Calculated properties

monoclinic hafnium(IV) oxide, La-on-Hf substitution adjacent to a Cu interstitial defect, charge +1, spin 1/2, about C1 symmetry, nucleus: La with 7 O at 2.23 to 2.46 Å, part of the defect, 3.07 Å from the atom with the most spin / PBEsol on HSE06 geometries (remark: hardly checked against measurements for such a metal; the isotropic part lacks core polarization) / ¹³⁹La isotropic hyperfine coupling constant -5.21 MHz / lanthanum-139 axial hyperfine parameter b (with A∥ = a + 2b) 0.93 MHz
(101) surface of α-cristobalite SiO2 with 4.9 Q³ silanols/nm², band of the Ta-O stretch of OH bonded to Hf and Ta (one mode per cell) at the reacting site after the step Ta-O-H* + HfCl4 → Ta-O-HfCl3* + HCl (earlier: TaCl5 binds at O-H and loses Cl as HCl, then H2O replaces the grafted group's Cl with OH, releasing HCl (four times)), cell area 1.6 nm² / rev-vdW-DF2 (remark: such values missed their lab check in r2SCAN+rVV10; the product may have lower forms) / harmonic frequency ω 472 cm⁻¹